compound	space group	functional	result
KLaO6Ti2	I-42m, no. 121	DFT-r2SCAN	crystal density 5.157 g/cc; mean nearest-neighbor separation 2.091 Å; a-axis length 5.499 Å; unit-cell parameter c 7.876 Å; average distance between Ti and its 6 nearest neighbours 1.965 Å
As4B5GaSb2	Cm, no. 8	DFT-r2SCAN	crystal density 5.584 g/cc; mean nearest-neighbor separation 2.140 Å; a-axis length 13.46 Å; unit-cell parameter b 3.576 Å; unit-cell parameter c 8.572 Å; cell angle beta (conventional cell) 105.9 degrees